Compound; Space group; Case; Method; Separation of the aluminum–arsenic neighbours most extended by the load at 33% applied tensile strain [Å]; Separation of the aluminum–arsenic neighbours most extended by the load at 36% applied tensile strain [Å]; Separation of the aluminum–arsenic neighbours most extended by the load at 39% applied tensile strain [Å]; Separation of the aluminum–arsenic neighbours most extended by the load at 42% applied tensile strain [Å]; Separation of the aluminum–arsenic neighbours most extended by the load at 45% applied tensile strain [Å]
aluminum arsenide; F4̄3m, #216; uniaxial deformation normal to the (100) planes, Poisson effect suppressed; r²SCAN; 2.754; 2.784; 2.813; 2.843; 2.874